According to MACE-MPA-0 (machine-learned potential), a neutral Ti vacancy (next to 6 Ge, 3 Ni and 1 Pt) in NiPt2Ti3Ge3 (space group P3m1, No. 156) (36-atom cell, μi = μi(pure element)) has an energy of formation of 2.6 eV.